{"formula": "WBe3B2", "sg": "P6/mmm", "xc": "r2SCAN", "bulk modulus B0 [GPa]": 231}
{"formula": "W4Re2BC4", "sg": "R-3m", "case": "spin polarisation off", "xc": "r2SCAN", "bulk modulus B0 [GPa]": 388}